cubic Li (100) on cubic YP (100); r2SCAN+rVV10; W_sep 1.08 J/m^2; smallest cross-interface atomic separation 2.33 Å; ΔΦ (Li relative to YP) -1.03 eV